FeCo4Ni7 (001) surface [P-1, triclinic], 6.0 Å film; SevenNet-0 (machine-learned potential); E_surf 1.76 J m-2
TiCoNi4Al4 (010) surface [Cm, monoclinic], 4.1 Å film; SevenNet-l3i5 (machine-learned potential); E_surf 1.56 J m-2
PtSbTe [P213], (001) surface, 6.5 Å film; DFT (PBEsol) (remark: doubtful: the cells may differ in a second way, such as a distortion that only some of them made, so their differences needn't come from the stated change); E_surf 0.61 J m-2
PdPt2Sb2 (11-20) surface [R-3m, rhombohedral], 8.0 Å film; DFT (r2SCAN); E_surf 1.17 J m-2
ZrMo2B4 (010) surface [Immm, orthorhombic], 8.2 Å film; DFT (r2SCAN); E_surf 3.55 J m-2
Cu2HgSnS4 (010) surface [Pmn2_1, orthorhombic], 13.4 Å film; r2SCAN+SOC (remark: doubtful: it includes the strain energy of another functional's geometry); E_surf 0.53 J m-2
Zr2RuGe2 [P4/mbm], (100) surface, 6.4 Å film; r2SCAN+D3(BJ); E_surf 2.32 J m-2
Eu2PBr [R-3m], (10-10) surface, 7.3 Å film; DFT (r2SCAN) (remark: doubtful: it includes the strain energy of another functional's geometry); E_surf 0.79 J m-2
HfRu2Si2 (100) surface [I4/mmm, tetragonal], 8.1 Å film; r2SCAN-L (remark: doubtful: it includes the strain energy of another functional's geometry); E_surf 2.31 J m-2
TaNi4P2 [P42/mnm], (001) surface, 5.2 Å film; DFT (PBEsol); E_surf 2.30 J m-2
HfRhAl (100) surface [Pnma, orthorhombic], 12.6 Å film; r2SCAN+SOC (remark: doubtful: it includes the strain energy of another functional's geometry); E_surf 2.04 J m-2
In3P2As (100) surface [Pmn2_1, orthorhombic], 4.2 Å film; r2SCAN+D4+SOC (remark: doubtful: it includes the strain energy of another functional's geometry); E_surf 0.62 J m-2
PbSeO4 (lead(II) selenate) [P2_1/c, monoclinic], (001) face, 3.5 Å film; MACE-MPA-0 (machine-learned potential); E_surf 0.25 J m-2
Sr2CuCrO3S (100) surface [P4/nmm, tetragonal], 9.7 Å film; PET-OMat-S (machine-learned potential); E_surf 0.84 J m-2
Rh3Ga (100) surface [I4/mmm, tetragonal], 7.7 Å film; PET-MAD-S 1.6 (machine-learned potential); E_surf 2.15 J m-2
ZrAuGa [F-43m], (110) surface, 13.2 Å film; DFT (r2SCAN); E_surf 1.91 J m-2
Ta5W [Cmmm], (010) surface, 6.9 Å film; hybrid DFT (HSE06) (remark: doubtful: it includes the strain energy of another functional's geometry); E_surf 2.74 J m-2
PdNi3 (10-10) surface [R-3m, rhombohedral], 5.9 Å film; EAM (force field); E_surf 1.77 J m-2
PtAu (100) surface [Cmmm, orthorhombic], 9.7 Å film; DFT (PBEsol); E_surf 2.07 J m-2
Ta5W2 [R-3m], (0001) surface, 6.5 Å film; HISS (remark: doubtful: it includes the strain energy of another functional's geometry); E_surf 3.91 J m-2
Ag2ClF2 (001) surface [Fddd, orthorhombic], 9.5 Å film; DFT (PBEsol); E_surf 0.18 J m-2
Ta4WMo [P4/mmm], (110) surface, 6.8 Å film; hybrid DFT (HSE06) (remark: doubtful: it includes the strain energy of another functional's geometry); E_surf 2.97 J m-2
CsLi2Sb [Pmmn], (100) surface, 19.1 Å film; PET-MAD-S 1.6 (machine-learned potential); E_surf 0.52 J m-2
FePt2 [P63/mmc], (10-10) surface, 14.9 Å film; SevenNet-l3i5 (machine-learned potential); E_surf 1.98 J m-2